Calculated properties

Formula, Space group, System, Method, Electron band mass [m_e]
BeTe, F-43m, "+1% uniaxial strain along [111], other dimensions held", TASK, 0.35